ωB97M-V/SMD//B3LYP-D4 predicts that the aqueous cleavage of the Si-O bond of Si(OSiH3)3-OH (a cluster model of SiO2) by HO2⁻ (keeping its O-O bond) (3 further explicit waters, etchant at 1 mol/L, associative path) (remark: this method missed its lab check) has a free energy of the pre-reaction complex with respect to the isolated reactants at 25 °C of -17.5 kJ/mol, a first transition-state free energy referenced to the reactants at infinite separation (silicon–oxygen bond formation, 25 °C) of 20.4 kJ/mol, a free energy of the adduct intermediate relative to the isolated reactants at 25 °C of 1.4 kJ/mol, a Gibbs energy of the Si–O cleavage/H-transfer transition state TS2 at 25 °C relative to the reactants at infinite separation of 57.1 kJ/mol and a Gibbs free energy of the product complex relative to the separated reactants at 25 °C of 0.7 kJ/mol. PBEsol ΔSCF on r2SCAN geometries gives fluorine at the oxygen position (FO) in rutile SnO2 (charge +1, atom: Sn with 5 O at 2.01 to 2.06 Å and 1 F at 2.21 Å, 2.2 Å from the defect) (remark: such values missed their lab check, which had only other elements) a binding-energy shift of the Sn 3d photoemission peak from its position in the defect-free material of 0.69 eV. DFT (r2SCAN) gives N at the Σ13 (510)[001] symmetric tilt grain boundary in fcc Cu (substituting on the most compressed Cu site, one solute atom per 0.98 nm²) (remark: this method missed its lab check) an impurity segregation energy, bulk Cu interstitial site as zero (negative = exothermic segregation) of -0.34 eV. B2GP-PLYP-D3(BJ)//ωB97X-D3(BJ) gives gaseous CoOI (name: iodooxocobalt) (remark: not checked against measurements) an adiabatic ionization energy (AIE) including structural rearrangement of the cation of 9.80 eV and an adiabatic electron affinity (AEA) of 2.57 eV. r2SCAN+rVV10//rev-vdW-DF2 gives the reaction RuH(PF2)* → RuH* + PF2* on Ru(0001) (remark: the same calculation in rev-vdW-DF2 missed its lab check) an activation energy from the adsorbed reactant of 0.28 eV. HSE06 ΔSCF predicts that the mean line of the regular Si atoms inside the amorphous Si4O5N2 in a stack of Si4O5N2 on (001) silicon (remark: one small model of the interface; includes this model's interface dipole) has a Si 2p XPS peak position in binding energy (Si VBM at zero, calibrated to one measured peak) of 102.80 eV. r2SCAN+rVV10 gives a free-standing (111) film of 5 cation layers cut from non-polar orthorhombic (Pbcn) HfO2 (indexed on a 4.9 × 5.7 × 5.2 Å cell, with 2 H2O taken up on each face per 48 Å² cell) (remark: not checked against measurements) a formation energy relative to monoclinic P21/c bulk and gas-phase H2O at 0 K of 230.2 meV per cation and a bulk energy difference ΔE, parent phase minus monoclinic (P21/c) phase of 120.4 meV per cation. DFT (PBEsol) gives the band of the umbrella of CH3 bonded to Si (6 modes per cell) on amorphous SiO2 with 4.1 Si-CH3 per nm² (1.5 nm² cell) (remark: not checked against measurements; one small patch, and a learned potential made the glass) an infrared band strength per cell for out-of-plane polarisation of 63 km/mol. TASK gives O vacancy in the vicinity of the a-InGaZn4O7/a-Al2O3 interface (6.7 Å into the amorphous InGaZn4O7 from interface 2, at a site bonded to 1 Ga + 1 In + 1 Zn) (remark: one site in one model; the glass itself may hold the carrier; not converged with the cell's size; a lower structure may be missing; the same calculation in HSE06 missed its lab check) an E(+2/0) − EV, with EV of amorphous InGaZn4O7 of 0.81 eV. scalar-relativistic LDA predicts that the Fe + Br system (two neutral atoms in free space) (lowest electronic state found, head-on collision, by centre-of-mass energy) (remark: not checked against measurements) has a distance of closest approach at 1 eV of 1.625 Å, a distance of closest approach at 3 eV of 1.565 Å, a distance of closest approach at 10 eV of 1.433 Å, a distance of closest approach at 30 eV of 1.247 Å, a distance of closest approach at 100 eV of 1.004 Å and a distance of closest approach at 300 eV of 0.791 Å. ωB97M-V//ωB97X-D3(BJ) gives gaseous SbH(NEtMe) (name: (ethylmethylamido)hydridoantimony) (remark: not checked against measurements) an adiabatic ionization energy of 6.68 eV. DFT (r2SCAN) predicts that ruthenium diffusing by the vacancy mechanism in MoP [P-6m2] (on P's site, paired with a vacancy of P) (remark: not checked against measurements; the host rearranges differently round the pair and the lone vacancy) has an impurity–vacancy binding energy (positive if attractive) of 1.00 eV. HISS gives a peroxide defect formed by hole self-trapping (charge state +2) in amorphous In-Ga-Zn-O (In:Ga:Zn = 1:4:1) (on atoms within a few Å of an O site at the top of the valence band, originally bonded to Ga at 1.84 Å, Zn at 2.04 Å, Ga at 2.18 Å, In at 2.27 Å) (remark: a learned potential made the glass; not checked against measurements, and a related check on crystals missed; one site in one model; includes a lasting rearrangement of the glass) a (0/+2) transition level below the conduction band of 2.32 eV and a (0/+2) transition level above the valence band of 1.49 eV. HISS gives interstitial O in amorphous In-Ga-O with an In/Ga atomic ratio of 1/2 (at a site where it rests at charge 0 as a peroxide ion, with O bonded to Ga at 1.83 Å, In at 2.26 Å, and O bonded to In at 2.14 Å, In at 2.45 Å, Fermi level at the conduction band minimum, against ½O2) (remark: a learned potential made the glass; not checked against measurements, and a related check on crystals missed; one site in one model) a formation energy of the defect in the 0 charge state of 0.86 eV. r2SCAN+rVV10 predicts that the reaction Hf(NMe2)4 → C8H23HfN4* + H* (by C-H scission; Hf(NMe2)4 = tetrakis(dimethylamido)hafnium) at a full inhibitor layer of pyridine (bound by pyridine → C5H4N* + ½ H2; 4.6 per nm²) on bare Mo(110) slab (1.54 nm² cell) (remark: not checked against measurements; a product has no bond to the surface, and might desorb) has a reaction energy before product desorption, relative to the separated reactants of 0.15 eV. PBE0-D3(BJ)//ωB97X-D3(BJ) gives the gas-phase dissociative ionization e⁻ + Fe(CO)3(CNMe) → Fe(CO)3⁺ + CNMe + 2 e⁻ (CNMe: methyl isocyanide) (remark: not checked against measurements; a ground state's spin is unsure) a thermodynamic energy threshold E_thr at 0 K of 8.69 eV. LAK on r2SCAN geometries predicts that an In atom (bonded to 5 O and 1 H; to 6 O without the defect; 2.00 Å from the defect) at an O vacancy holding two H (charge +2; as one H on metal and a hydroxyl; the missing O was bonded to 3 In; nearest metals In at 1.8 Å, In at 2.2 Å, In at 2.3 Å, In at 3.7 Å and In at 3.7 Å) in amorphous InGaO_x (In/Ga = 3/1) (remark: such values missed their lab check, which had only other elements; a learned potential made the glass) has a ¹¹⁵In quadrupolar coupling constant C_Q of 136 MHz. rev-vdW-DF2 predicts that Sb substituting for one Si atom in the outermost atomic layer of Si-terminated TaSi2(10-12) has a perpendicular height of antimony measured from the outermost atoms of the clean surface of 0.43 Å, a Sb offset from the lattice site of 0.44 Å, a shortest Sb–Si distance of 2.80 Å, a shortest Sb–Ta distance of 2.86 Å, a Bader charge on Sb of -0.31 e and a maximum host-atom displacement of 0.05 Å. r2SCAN with HSE06 band edges gives molybdenum at the beryllium position (MoBe) in wurtzite BeO [P63mc] (remark: an unsure finite-size correction; such peaks were too low in GaN) a luminescence peak if a centre of charge +2 captures an electron radiatively of 4.32 eV. CCSD(T)//ωB97X-D3(BJ) predicts that the electron-impact fragmentation of MgClBr gas into the cation MgBr⁺ and the atomic anion Cl⁻ (remark: not checked against measurements) has a thermodynamic energy threshold E_thr at 0 K of 8.81 eV. DFT (r2SCAN) gives a Ga atom (bonded to 4 O; 3.09 Å from the defect) at interstitial H (charge -1; as a hydroxyl; nearest metals Ga at 2.3 Å, Ga at 2.4 Å, Ga at 3.0 Å, Ga at 3.0 Å and Ga at 3.1 Å) in low-density a-InGaZnO4 (ρ = 5.53 g/cm³) (remark: not checked against measurements; a learned potential made the glass; metals trap two of the electrons, and in HSE06 such forms are almost never as stable as charge +1; includes a lasting rearrangement of the glass; without the cell's charged background, about 0.2 eV higher per unit of positive charge; with the core hole its sign may differ) an initial-state contribution to the Ga 1s binding energy shift from the average over Ga atoms in the defect-free film of 0.46 eV and an initial-state ΔBE(Ga 1s) vs. the same atom without the defect of 0.15 eV. ωB97M-V//ωB97X-D3(BJ) predicts that the product complex for the gas-phase ligand-exchange reaction RuCl4 + AlH3 → RuHCl3 + AlH2Cl (singlet) (remark: not checked against measurements; a ground state's spin is unsure) has a ΔH_298 with respect to the isolated reactants of -320.4 kJ/mol. HSE06 on r2SCAN+rVV10 geometries predicts that P21/c HfO2 with 3.12% of the cations replaced by Al and 3.12% by Nb (stress-free, one quasi-random Hf30AlNbO64 cell) (remark: not checked against measurements) has an energy difference from the polar Pca2_1 phase, E − E(Pca2_1) of -72.4 meV per formula unit. optB88-vdW//r2SCAN+rVV10 gives the reaction [C4H9S]* + MoO2Cl2 → Cl* + [C4H9S]MoO2Cl at a full inhibitor layer of butanethiol (bound by BuSH + OH* → C4H9S* + H2O; 4.1 per nm²), less one molecule per cell, on native oxide of molybdenum, modeled as amorphous MoO3 with 4.1 OH per nm² (1.46 nm² cell) (remark: not checked against measurements; from a constrained structure, not a true saddle; one patch of a glass that a learned potential made) a transition-state energy relative to the separated reactants of 0.12 eV and a surface reaction barrier starting from the adsorbed state of 1.19 eV.